Simulation summary

Q: What does r²SCAN, from the Fermi surface give for Fe$_{2}$Co (space group I4/mmm, tetragonal)?
A: The mean plasma frequency is 6.76 eV.

Q: What does PBEsol, from the Fermi surface give for Nb3GaAl8 (space group Immm)?
A: The mean plasma frequency is 1.81 eV.

Task: estimate the r²SCAN, from the Fermi surface result for ScHfCuAl3 (space group R-3m).
Answer: mean plasma frequency 3.49 eV

Q: What does r²SCAN, from the Fermi surface give for FeAl (space group P4/mmm, tetragonal)?
A: The mean plasma frequency is 4.71 eV.

Task: estimate the r²SCAN, from the Fermi surface result for C11b MoSi$_{2}$.
Answer: mean plasma frequency 2.32 eV

Task: estimate the r²SCAN, from the Fermi surface result for FeCo$_{2}$Al$_{4}$ (space group I4/mmm, tetragonal).
Answer: mean plasma frequency 3.07 eV

Task: estimate the r²SCAN, from the Fermi surface result for Co$_{3}$Al$_{2}$Si (space group P-3m1, trigonal).
Answer: mean plasma frequency 5.44 eV

Task: estimate the r²SCAN, from the Fermi surface result for WRe2Rh3 (space group Pmma).
Answer: mean plasma frequency 5.40 eV

Task: estimate the r²SCAN, from the Fermi surface result for GdRu2Si (space group Cmcm).
Answer: mean plasma frequency 2.95 eV

Q: What does r²SCAN, from the Fermi surface give for MnFeCo$_{2}$ (space group Fm-3m, cubic)?
A: The mean plasma frequency is 3.22 eV.

Q: What does r²SCAN, from the Fermi surface give for ThNi$_{2}$Ir$_{3}$ (space group P6/mmm, hexagonal)?
A: The mean plasma frequency is 4.34 eV.

Task: estimate the r²SCAN, from the Fermi surface result for LaNi$_{2}$Pt$_{3}$ (space group P6/mmm, hexagonal).
Answer: mean plasma frequency 3.74 eV